First-principles data

crystal, space group, system, measured, functional, remark, result
LaAg5S4, C2/m, -, -, PET-OMAD-S (machine-learned potential), -, bulk modulus 60 GPa
Ba2Cu2AsSbF2, #99, under biaxial strain of +1.2% in the (001) plane, -, r2SCAN, -, strain normal to the (001) plane -1.694 %
InGa3Al2As2Sb4, #1, "P1 ordering, 36% unlike pairs", -, PBE0, -, computed band gap 1.50 eV
BaCoZnAl, #160, under biaxial strain of +1.5% in the (11-20) plane, -, PBEsol, -, "density of states within about 0.2 eV of the Fermi level 0.782 states/eV per atom; mean Fermi velocity 3.184 10⁵ m/s; energy relative to the unstrained cell 3.198 meV/atom; mean in-plane stress, positive in tension 1.541 GPa"
TaW3S8, #187, -, -, N12, doubtful, density of states within about 0.4 eV of the Fermi level 0.186 states/eV per atom
In2Al4PSb5, Cm, -3.6% biaxial strain in the (001) plane, -, HSE06, -, longest distance from P to its first shell of neighbours 2.554 Å; strain normal to the (001) plane 2.057 %
KGaPbS4, #82, -, -, BEEF-vdW, -, formation energy -0.65 eV/atom
HgGaBr4, #2, -, -, rev-vdW-DF2, -, volume 31.2 Å³/atom
CoPt7, #139, under biaxial strain of +0.8% in the (001) plane, -, SOGGA, -, "density of states within about 0.2 eV of the Fermi level 1.365 states/eV per atom; spin polarisation near the Fermi level -23.22 %; largest spin moment on one atom 2.032 μB; energy relative to the unstrained cell 1.933 meV/atom; mean in-plane stress, positive in tension 2.760 GPa"
KAgH3, #139, -, -, LDA, doubtful: the gap is so narrow that the bands may be inverted, electron effective mass 0.14 m_e
FeCoPtNi, #47, -, -, PET-OMat-S (machine-learned potential), -, volume 12.4 Å³/atom
SnTl2GeP4, #42, -, -, HSE06, -, density of states within about 0.2 eV of the Fermi level 0.135 states/eV per atom
GeF4, #15, -, -, r2SCANh, -, computed band gap 7.74 eV
Al5P2As2Sb, #5, in the unit cell of Ga5P2As2Sb, -, PBEsol, -, bulk modulus 79 GPa
Ta2CrRu, #123, -, -, PET-OMat-S (machine-learned potential), -, elastic constant C44 81.02 GPa; Poisson's ratio (Hill average) 0.318; longitudinal speed of sound in a polycrystal 5.140 km/s; transverse speed of sound in a polycrystal 2.653 km/s; elastic Debye temperature 355.8 K
SrPtSbAs, P21/m, -, -, PBEsol, -, volume 24.1 Å³/atom
Pb2Sn2ZnS5, R3m, -, -, r2SCAN, doubtful: it relaxed to a cell whose proportions differ from the given one's by over 8%, volume 24.9 Å³/atom
Pt4CoNi5, #123, -, -, PBEsol+SOC, -, computed band gap 0.00 eV
Eu2Ag11Cu, #26, -, -, PBE+U, -, volume 20.9 Å³/atom
VIrRhCo, #47, -, -, AM05, -, computed band gap 0.00 eV
Zr6PdBi2, #189, -, -, HSE06, -, volume 22.5 Å³/atom
HgMnTe2, P3m1, -, -, vdW-DF2, not the ground state, magnetic moment 1.24 μB/atom
Mg4HgS2Te3, #8, -, -, HSE06, -, mean distance from the Mg site to its 4 nearest neighbours 2.666 Å
Ga2TeSe, P3m1, -, -, r2SCAN+rVV10, -, hole mass (harmonic mean over directions) 0.236 m_e
Cu2CdGeS4, #42, -, "Cu2CdGeS4 (orthorhombic, Pmn21): density = 4.6 g/cm³ (from X-ray cell)", HSE06, -, lattice constant a 7.806 Å; lattice constant b 7.807 Å; lattice constant c 10.55 Å; density 4.551 g/cm³; mean distance to the nearest neighbour 2.298 Å
Hf4CrC2Te, P-6m2, -, -, rMS-RPBEl, doubtful, volume 16.9 Å³/atom
ZrTa2Fe3, #123, under biaxial strain of +1.2% in the (001) plane, -, MN15-L, -, density of states within about 0.2 eV of the Fermi level 0.685 states/eV per atom; spin polarisation near the Fermi level 11.95 %; largest spin moment on one atom 2.503 μB
BaPtO3, #182, -, -, HSE06, -, volume 17.2 Å³/atom
V6WRu, #123, -, -, MS-PBEl, -, density of states within about 0.2 eV of the Fermi level 0.981 states/eV per atom
ReCoIn, #107, -, -, LDA, -, formation energy 0.18 eV/atom
SnPt2SSe5, P3m1, -, -, r2SCAN-L, doubtful: it includes the strain energy of another functional's geometry, formation energy -0.39 eV/atom
Mo2Mn, #139, -, -, OFR2, not the ground state, volume 14.2 Å³/atom